{"formula": "monoclinic ordered In₀.₅Ga₀.₅As₀.₃₇₅Sb₀.₆₂₅", "sg": "Cm", "xc": "r²SCAN", "enthalpy of formation [eV/atom]": -0.3}
{"formula": "cubic ordered Mg₀.₇₅Hg₀.₂₅Te", "sg": "P4̄3m", "xc": "r²SCAN", "computed E_g [eV]": 1.5}